Computed values

clean Mo(110) surface, reaction MoCp2H2 → C10H11Mo* + H* (by C-H scission; MoCp2H2 = bis(cyclopentadienyl)dihydridomolybdenum), supercell area of 1.12 nm² by optB88-vdW//r2SCAN+rVV10 (remark: r2SCAN+rVV10 missed its lab check on barriers; the adsorbed molecule has a nearly broken bond) => barrier height measured from the adsorbed state 0.49 eV
amorphous Si3N4 bearing 4.3 fluorine atoms and 4.3 NH groups per square nanometer, reaction Hf(NMe2)4 → Hf(NMe2)3* + NMe2* (opening one of the surface's Si-N bonds; Hf(NMe2)4 = tetrakis(dimethylamido)hafnium), supercell area of 1.16 nm² by optB88-vdW//r2SCAN+rVV10 (remark: r2SCAN+rVV10 missed its lab check on barriers; crowded by its periodic images; its edge-sharing tetrahedra may be unusually reactive; one patch of a glass that a learned potential made; the saddle may be that of another motion; the slab has a lower form) => barrier height measured from the adsorbed state 0.34 eV, ΔETS (vs. separated reactants) -1.15 eV
bare wurtzite ZnO(10-10), ligand transfer O* + CF4 → O-CF3* + F*, which hands F to a top Zn atom (originally bonded to 3 O), 1.34 nm² cell by rev-vdW-DF2//r2SCAN+rVV10 (remark: not checked against measurements) => barrier height measured from the adsorbed state 2.03 eV, apparent activation barrier relative to the separated reactants 1.83 eV, Ea,rev 3.25 eV, max_(i<j) (Ej − Ei) along the reaction path 2.03 eV
otherwise H-terminated GaN(0001) under −3.0% in-plane strain, reaction NH2* + H* → NH3(g) (recombinative desorption) at two neighbouring top atoms (Ga-NH2 and Ga-H), three-quarters of the surface atoms H-terminated, A = 0.99 nm² per cell by HSE06-D3(BJ)//r2SCAN+rVV10 (remark: r2SCAN+rVV10 missed its lab check on barriers; the surface rearranged as it relaxed) => ΔE‡ 1.84 eV, backward barrier from the adsorbed products 0.46 eV, overall barrier height, largest energy difference between any state and a later, higher one, counting desorption 3.09 eV
hydroxylated m-ZrO2(-111) slab carrying 4.5 bridging OH per nm², reaction C6H11O* + H2 → C6H12O + H* at a full inhibitor layer of 3-hexyne (bound by hexyne + H* → C6H11*; 3.0 per nm²), supercell area of 1.33 nm² by HSE06-D3(BJ)//r2SCAN+rVV10 (remark: r2SCAN+rVV10 missed its lab check on layers' densities and losses; a higher saddle may lie on the way) => barrier height measured from the adsorbed state 1.25 eV, ΔETS (vs. separated reactants) 1.18 eV
Si(111) capped by a monolayer of H, one on each topmost Si, etch step (*Si)3SiH + Br2(g) → (*Si)3SiBr + HBr(g) (Br2 replacing H), cell area 1.15 nm² by rev-vdW-DF2//r2SCAN+rVV10 (remark: r2SCAN+rVV10 missed its lab check on barriers; a lower path may exist; other bonds change too; the products lie above the transition state; the saddle covers only part of the step) => barrier height measured from the adsorbed state 0.62 eV, apparent activation barrier relative to the separated reactants 0.28 eV
α-AlF3(11-20), ligand transfer F* + Al(CH3)3 → CH3* + AlF(CH3)2, which hands CH3 to a top Al atom (originally bonded to 5 F), cell area 1.39 nm² by rev-vdW-DF2//r2SCAN+rVV10 (remark: r2SCAN+rVV10 missed its lab check on barriers; a higher saddle may lie on the way) => barrier height measured from the adsorbed state 0.21 eV, apparent activation barrier relative to the separated reactants -1.50 eV, backward barrier from the adsorbed product state 0.41 eV, maximum energy climb along the path through desorption, from any state to a later one 1.56 eV
α-cristobalite SiO2(101) with 4.9 single Si-OH groups per nm², reaction O-H* + SiMe3(OMe) + NH3 → O-SiMe3* + MeOH + NH3 (first ligand exchange), surface supercell of 1.63 nm² by ωB97M-V//r2SCAN+rVV10 with a CCSD(T) cluster correction (remark: r2SCAN+rVV10 missed its lab check on barriers; a higher saddle may lie on the way; a lower path may exist; the saddle covers only a later part of the step) => ΔE‡ (from the adsorbed state) 1.32 eV, relative energy of the transition state (zero = separated reactants) -0.15 eV, backward barrier from the adsorbed products 1.27 eV
glassy Si2N2O, reaction Si-N + NH3 → Si-NH2 + H-N of one molecule with one Si-N bond, at the bond with the most stable TS found by PBE0-D3(BJ) on r2SCAN+rVV10 geometries (remark: barely checked against measurements; a learned potential made the glass; probably about 0.2 eV too low, to judge by coupled cluster on molecules) => reaction barrier measured from the molecule's most stable state beside the bond 0.42 eV
clean W(110) surface, reaction Hf(NMe2)4 → C8H23HfN4* + H* (by C-H scission; Hf(NMe2)4 = tetrakis(dimethylamido)hafnium) at a full inhibitor layer of methanesulfonic acid (bound by MeSO3H → CH3SO3* + ½ H2; 6.1 per nm²), less one molecule per cell,, supercell area of 1.48 nm² by r2SCAN+rVV10 (remark: not checked against measurements; a lower path may exist; an unconfirmed saddle; its electronic state is in doubt; the inhibitors move aside, over an unknown barrier) => barrier height measured from the adsorbed state 1.68 eV
a-HfO2 with an OH site density of 6.7 sites/nm², reaction C5H13O2Si* + H2 → C5H14O2Si + H* at a full inhibitor layer of trimethoxy(propyl)silane (bound by Si(nPr)(OMe)3 + H* → SiC5H13O2* + CH4O; 2.5 per nm²), supercell area of 1.19 nm² by r2SCAN+rVV10 (remark: this method missed its lab check on layers' densities and losses; a higher saddle may lie on the way; one patch of a glass that a learned potential made; the reference surface relaxed to a lower form) => barrier height measured from the adsorbed state 1.96 eV, ΔETS (vs. separated reactants) 1.91 eV
glassy HfSiO4, reaction Hf-O + NH3 → Hf-NH2 + H-O of one molecule with one Hf-O bond, representative scissile bond of 2.16 Å, attacked Hf center 7-fold coordinated by O, departing O 3-fold by Hf, angled 90° and 147° from that bond by r2SCAN+rVV10 (remark: barely checked against measurements; a learned potential made the glass; other bonds change too; probably about 0.2 eV too low, to judge by coupled cluster on molecules; the search is unsure in glasses with a metal; includes the molecule's move from another atom, where it may react more easily; the attacked bond doesn't fully break) => reaction barrier measured from the molecule's most stable state beside the bond 2.10 eV
a-Ta2O5 with an OH site density of 4.7 sites/nm², reaction O-H* + Mo(cht)(CO)3 → O-Mo(CO)3(cht·H)* (Mo(cht)(CO)3 = tricarbonyl(cycloheptatriene)molybdenum), supercell area of 1.27 nm² by r2SCAN+rVV10 (remark: this method missed its lab check on barriers; one patch of a glass that a learned potential made; the saddle may be that of another motion; the slab has a lower form) => barrier height measured from the adsorbed state 1.19 eV, ΔETS (vs. separated reactants) -0.22 eV
otherwise H-covered Ge(001) with a (2×1) reconstruction, reaction SiH3* + H* → SiH2* + H2(g) (elimination from an adsorbed fragment; the group's H leaves with the other site's H) at neighbouring atoms of two dimers in one row (Ge-SiH3 and Ge-H), surface supercell of 2.56 nm² by HSE06-D3(BJ)//r2SCAN+rVV10 with a ωB97M-V cluster correction (remark: not checked against measurements; may be too high, as the path was followed without spin) => ΔE‡ 2.59 eV
clean Si(001)-2×1 with one As atom at the nearest top-layer site of the same type, not bonded to the site, reaction SiH3CH3(g) → SiH2CH3* + H* (dissociative adsorption) at the two atoms of one dimer (bare Si and bare Si), surface supercell of 2.36 nm² by RPBE//r2SCAN+rVV10 (remark: r2SCAN+rVV10 missed its lab check on barriers) => ΔE‡ (from the adsorbed state) 0.33 eV, relative energy of the transition state (zero = separated reactants) 0.30 eV, reverse reaction barrier 2.03 eV
amorphous HfF4, ligand transfer F* + SiCl4 → Cl* + SiFCl3, which hands Cl to a top Hf atom (originally bonded to 6 F), 1.39 nm² cell by HSE06-D3(BJ)//r2SCAN+rVV10 (remark: r2SCAN+rVV10 missed its lab check on barriers; one site of one small amorphous model) => barrier height measured from the adsorbed state 0.72 eV, apparent activation barrier relative to the separated reactants 0.15 eV, backward barrier from the adsorbed product state 0.91 eV, maximum energy climb along the path through desorption, from any state to a later one 0.72 eV